Simulation summary

Formula  Symmetry  Theory  Remark  Highest optical phonon frequency at Γ [1/cm]
gold manganese phosphide (AuMnP)  P-62m  MACE-MPA-0 (machine-learned potential)  without LO-TO splitting  239
Ta3Mo5 intermetallic  Pmmm  EAM (force field)  without LO-TO splitting  249